Computed values

trifluoroacetylacetone (enol) adsorbed on Si(111), with one H on each top Si atom, not dissociated, surface concentration 0.87E14 cm-2 / r2SCAN+rVV10 (remark: not checked against measurements; at best metastable, as a reacted form is lower in r2SCAN+rVV10) / E_ads (negative for stable adsorption) -0.36 eV
TaI5* on Al-terminated Al3Ta(110) precovered by C2H5* at 5.0 nm⁻², in-plane cell area 1.4 nm² / optB88-vdW//rev-vdW-DF2 (remark: the same calculation in rev-vdW-DF2 missed its lab check on clean surfaces) / adsorption energy (negative values indicate binding) -0.89 eV
SiH2Cl2 adsorbate on tetragonal WSi2(112) (Si termination) precovered with N(CH3)2 at 4.0 nm⁻², in-plane cell area 1.24 nm² / RPBE//rev-vdW-DF2 (remark: the same calculation in rev-vdW-DF2 missed its lab check on clean surfaces) / adsorption energy (negative values indicate binding) 0.30 eV / ΔE_ads relative to the clean surface (positive = weaker adsorption) 0.13 eV
AlH3(N(CH3)3) adsorbed on Al/Ir-terminated IrAl(110) precovered with 2.9 CH2CHCH2 per nm², in-plane cell area 1.02 nm² / r2SCAN+rVV10//rev-vdW-DF2 (remark: the same calculation in rev-vdW-DF2 missed its lab check on clean surfaces; a bond is so stretched that an adsorbate may be little more than its pieces) / adsorption energy (negative values indicate binding) -3.59 eV
SiCl2 adsorbed on Ni-terminated δ-Ni2Si(100) (axes b < a < c) precovered with 5.7 SiCl per nm², 1.05 nm² cell / RPBE//rev-vdW-DF2 (remark: the same calculation in rev-vdW-DF2 missed its lab check on clean surfaces; the layer rearranges into a higher form than its reference, and a lower one may exist) / adsorption energy (negative values indicate binding) -1.15 eV / ΔE_ads relative to the clean surface (positive = weaker adsorption) 0.72 eV
RuCp2 adsorbed on hydroxylated MgO(111), with 13.1 bridging OH per nm², not dissociated, surface concentration 1.09E14 cm-2 / HSE06-D3//r2SCAN+rVV10 (remark: not checked against measurements) / E_ads (negative for stable adsorption) -0.80 eV
SiCl4 on Si-terminated tetragonal MoSi2(112) in the presence of preadsorbed chlorine (8.1 × 10¹⁴ atoms/cm²), in-plane cell area 1.24 nm² / rev-vdW-DF2 (remark: this method missed its lab check on clean surfaces; the surface itself rearranges; the layer has a lower arrangement that the search missed; may include a further rebuilding of the surface) / adsorption energy (negative values indicate binding) -0.36 eV / ΔE_ads relative to the clean surface (positive = weaker adsorption) 0.05 eV
Hf(NEtMe)4 adsorbed on bare Si0.5Ge0.5(100), with buckled dimers (p(2×2)), not dissociated, surface concentration 0.41E14 cm-2 / RPBE-D3//r2SCAN+rVV10 (remark: the same calculation in r2SCAN+rVV10 missed its lab check; one random arrangement of the alloy) / E_ads (negative for stable adsorption) -2.84 eV